DFT results

Calculations on Th2O2Te3 [P4mm] with DFT (PBEsol) yield a net magnetization of 0.00 μ_B/atom.
Calculations on hexagonal Tc2B2C [P6_3/mmc] with DFT (r2SCAN) yield a net magnetization of 0.00 μ_B/atom.
Calculations on tetragonal SnAlAgSe4 [I-4] with DFT (r2SCAN) yield a net magnetization of 0.00 μ_B/atom.
Calculations on monoclinic Tl4BS3Br [Cm] with DFT (r2SCAN) yield a net magnetization of 0.00 μ_B/atom.
Calculations on hexagonal WS2 [P-6m2] with r2SCAN+D4 yield a net magnetization of 0.00 μ_B/atom.
Calculations on cubic CaP [Fm-3m] with DFT (PBEsol) yield a net magnetization of 0.00 μ_B/atom.
With DFT (PBEsol), we obtain for orthorhombic Ga2Na [Imma] a net magnetization of 0.00 μ_B/atom.
With r2SCAN+rVV10, we obtain for monoclinic CuAgCs2O2 [C2/m] a net magnetization of 0.00 μ_B/atom.
Calculations on tetragonal CdKPS4 [I-4] with r2SCAN+rVV10 yield a net magnetization of 0.00 μ_B/atom.
Calculations on orthorhombic SnPbI4 [Pmc2_1] with rev-vdW-DF2 yield a net magnetization of 0.00 μ_B/atom.
Calculations on tetragonal Pt3Sc4 [P4/mmm] with DFT (r2SCAN) (remark: the magnetic order is undecided) yield a net magnetization of 0.07 μ_B/atom.
With DFT (PBEsol), we obtain for monoclinic Be2Li2O3 [C2/m] a net magnetization of 0.00 μ_B/atom.
With HSE06+D3, we obtain for monoclinic Pb3SI3Br [P2_1/m] a net magnetization of 0.00 μ_B/atom.
Calculations on trigonal Cu11Mg4Ba2 [P-3m1] with DFT (r2SCAN) yield a net magnetization of 0.00 μ_B/atom.
Calculations on trigonal ThCa2S3 [P-3m1] with DFT (r2SCAN) yield a net magnetization of 0.00 μ_B/atom.
With DFT (r2SCAN), we obtain for ScNbSnB2 [Amm2] a net magnetization of 0.00 μ_B/atom.